Computed values

Within WC, Li2Pt (P6/mmm, hexagonal) (remark: doubtful) is found to have an average DOS within approximately ±0.2 eV of the Fermi level of 0.234 states/eV per atom.